Calculated properties

Compound, Space group, Case, Theory, Result
Hf4RuRh3, Amm2, -, MS0, N(E) within ~0.4 eV of EF 0.413 states/eV per atom
Ti2AgAu, P2/m, 4:4 superlattice, DFT (PBEsol), net spin moment 0.25 μB per atom